DFT results

At the HSE06 level, Sr2Y2AgAuSe2Te4 (Amm2) shows a formation energy from the elements of -1.49 eV atom⁻¹. According to SevenNet-0 (machine-learned potential), BaRh2Mg3 (P6/mmm) (remark: doubtful: it relaxed to a cell whose proportions differ from the given one's by over 8%) has a formation energy from the elements of -0.34 eV atom⁻¹. According to PBEsol, MgCdSnS3 (P3m1) has a formation energy from the elements of -0.81 eV atom⁻¹. According to MACE-MPA-0 (machine-learned potential), Hf3WAl2 (P-3m1) has a formation energy from the elements of -0.25 eV atom⁻¹. At the r²SCAN+D4 level, AuBiS2 (R-3m) shows a formation energy from the elements of -0.29 eV atom⁻¹. At the r²SCAN level, MgCd2BeTe4 (Pm) shows a formation energy from the elements of -0.61 eV atom⁻¹. At the HSE06 level, In5GaAsPSb4 (Cm) shows a formation energy from the elements of -0.24 eV atom⁻¹. At the r²SCAN+rVV10 level, PbSnO3 (C2/m) shows a formation energy from the elements of -1.62 eV atom⁻¹. According to r²SCAN, ordered HgSe0.5Te0.5 (I-42d) has a formation energy from the elements of -0.22 eV atom⁻¹. At the r²SCAN level, Ga3BP4 (R3m) shows a formation energy from the elements of -0.32 eV atom⁻¹. According to PBEsol, W2PtPd3 (Pmm2) has a formation energy from the elements of -0.20 eV atom⁻¹. At the RPA@r²SCAN level, KBO2 (I-42d) shows a formation energy from the elements of -2.29 eV atom⁻¹. Experiment gives KBO2 (R-3c) a formation enthalpy of -981.6 kJ/mol (298.15 K). At the r²SCAN level, MgIn2P2 (R-3m) shows a formation energy from the elements of -0.40 eV atom⁻¹. At the r²SCAN level, Mg6GaSn (P4/mmm) shows a formation energy from the elements of -0.11 eV atom⁻¹. At the WC level, Ag2O3 (Fdd2) shows a formation energy from the elements of -0.09 eV atom⁻¹. When it is measured, the formation enthalpy is 33.9 kJ/mol (298 K). According to SevenNet-l3i5+D3(BJ) (machine-learned potential), MgZn2F6 (P-31m) has a formation energy from the elements of -2.74 eV atom⁻¹. At the r²SCAN level, YCu2GeP (I4mm) shows a formation energy from the elements of -0.62 eV atom⁻¹. At the optB86b-vdW level, Ca2LaTaSe6 (R-3) (remark: doubtful: it includes the strain energy of another functional's geometry) shows a formation energy from the elements of -1.45 eV atom⁻¹. According to PBEsol, Mg2Hg3Zn3Se8 (P3m1) has a formation energy from the elements of -0.60 eV atom⁻¹. At the PBEsol level, InGa3P2As2 (R3m) shows a formation energy from the elements of -0.28 eV atom⁻¹. According to PBEsol, PtCuGa4 (P4/mmm) has a formation energy from the elements of -0.35 eV atom⁻¹. At the rev-vdW-DF2 level, ordered Zr0.25Ti0.75 (Cmcm) (remark: doubtful: it includes the strain energy of another functional's geometry) shows a formation energy from the elements of 0.05 eV atom⁻¹. According to r²SCAN, Y2TeS (R3m) has a formation energy from the elements of -1.96 eV atom⁻¹. According to r²SCAN, LaPdP (P-6m2) has a formation energy from the elements of -1.43 eV atom⁻¹. According to SCAN, InAl2PAs2 (P3m1) (remark: doubtful: it includes the strain energy of another functional's geometry) has a formation energy from the elements of -0.52 eV atom⁻¹. At the LDA level, ZrCuGe2 (P4/nmm) shows a formation energy from the elements of -0.58 eV atom⁻¹. According to vdW-DF2, Sr2TiNbO6 (I4/m) (remark: doubtful: it includes the strain energy of another functional's geometry) has a formation energy from the elements of -3.38 eV atom⁻¹. According to PBEsol, In3Al3P5As (Cm) has a formation energy from the elements of -0.36 eV atom⁻¹. According to rev-vdW-DF2, In3Sb2 (P-3m1) (remark: doubtful: it includes the strain energy of another functional's geometry) has a formation energy from the elements of 0.02 eV atom⁻¹. According to PET-MAD-S 1.6 (machine-learned potential), Cs2KRhCl6 (Fm-3m) has a formation energy from the elements of -1.77 eV atom⁻¹. According to BEEF-vdW, MgSiPBi (I212121) has a formation energy from the elements of -0.06 eV atom⁻¹. At the PBEsol level, Cs5RbAu2Br4 (C2) shows a formation energy from the elements of -1.30 eV atom⁻¹.